Calculations on Sc3MnGa3Ge2 (space group P-62m, hexagonal) with r2SCAN yield a plasma frequency ωp of 1.90 eV, a square root of the mean-square Fermi velocity of 2.01 ×10⁵ m/s, a resistivity–mean free path product (ρλ) of 31.1 ×10⁻¹⁶ Ω m², an ωp,min of 1.71 eV, a plasma frequency along the direction where it is highest of 2.22 eV and a product of resistivity and electron mean free path along the most favourable axis of 23.8 ×10⁻¹⁶ Ω m².
Calculations on NdSe2 (space group P2_1/c, monoclinic) with HSE06 (remark: 4f levels left out) yield a calculated Eg of 0.4 eV.
Calculations on CaHfBi2 (space group R-3m, rhombohedral) with r2SCAN+rVV10 yield a plasma frequency ωp of 2.47 eV, a square root of the mean-square Fermi velocity of 6.07 ×10⁵ m/s, a resistivity–mean free path product (ρλ) of 50.7 ×10⁻¹⁶ Ω m², an ωp,min of 1.98 eV, a plasma frequency along the direction where it is highest of 2.68 eV and a product of resistivity and electron mean free path along the most favourable axis of 43.7 ×10⁻¹⁶ Ω m².
Calculations on RbAt (space group Fm-3m, cubic) with r2SCAN+rVV10 yield a volume per atom of 52 Å³/atom.
With r2SCAN, we obtain for BaY2Zn3 (space group P4/mmm, tetragonal) a volume per atom of 26 Å³/atom.
Calculations on InSn2Te3 (space group Immm, orthorhombic) with r2SCAN+rVV10 yield an incompressibility of 46 GPa.
With r2SCAN, we obtain for the 99Ru Mössbauer spectrum of MgNb4Ru5 (space group P4/mmm) an average isomer shift relative to Ru metal of -0.04 mm/s.
With r2SCAN, we obtain for V3WCr2 (space group P4/mmm) a fractional change in magnetic moment per fractional change in volume of 5.10 and a B of 160 GPa.
With r2SCAN, we obtain for CuAuAl (space group I4mm, tetragonal) an absorption cross section per particle volume (C_abs/V) for a small sphere immersed in water, 400 to 700 nm of 17 μm²/μm³ and an absorption cross section per particle volume (C_abs/V) for a small sphere immersed in water, 700 to 1350 nm of 4.7 μm²/μm³.
With HSE06, we obtain for Cs2LiVCl6 (space group P-3m1) a calculated Eg of 3.1 eV.
Calculations on PdTaF6 (space group C2/m, monoclinic) with r2SCAN+rVV10 yield a Pd spin moment magnitude (with SOC) of 0.82 Bohr magnetons.
With r2SCAN, we obtain for Zr2Co2Au (space group P4/mbm, tetragonal) a maximum ρλ over the transport axes of 18.3 ×10⁻¹⁶ Ω m².